| crystal | space group | functional | remark | net magnetization [Bohr magnetons per atom] |
|---|---|---|---|---|
| monoclinic NiLa3O6 | P2/m | r2SCAN | the magnetic order is undecided | 0.10 |
| monoclinic AlPdKBr6 | P21/m | r2SCAN+rVV10 | - | 0.00 |
| rhombohedral MnBi2Te3I2 | R-3m | r2SCAN+rVV10 | - | 0.62 |
| cubic CdPdTb2 | Fm-3m | PBE | 4f moments left out | 0.00 |
| orthorhombic Al2Zn3Te6 | Pmm2 | HSEsol | - | 0.00 |
| cubic WTaBaO6 | F-43m | r2SCAN | - | 0.00 |
| orthorhombic GaKO2 | P212121 | PBEsol | - | 0.00 |
| orthorhombic MoFeKO5 | Ima2 | r2SCAN+U | - | 0.00 |